amorphous InGaZnO$_{4}$ quenched at 3 K/ps, Zn atom (neighbours O at 1.88, 1.96 and 1.97 Å; nearest metal Zn at 2.87 Å; 2.32 Å from the defect) at an O vacancy with one H 4.1 Å away (charge 0; as H on metal; the missing O was bonded to 1 In, 1 Ga and 1 Zn; the metals nearest to the vacant site are In at 2.2 Å, Zn at 2.3 Å, In at 2.5 Å, Zn at 2.5 Å and Zn at 3.2 Å)
functional: r²SCAN
remark: a learned potential made the glass; the structure isn't a minimum in HSE06; it may ionize in a larger cell; this form is never the stable one in HSE06
s-like net spin within the atom's PAW radius: 0.010 electrons
p-projected spin density integrated over the atomic PAW sphere: 0.007 electrons
d-orbital spin population in the atom's PAW sphere: 0.007 electrons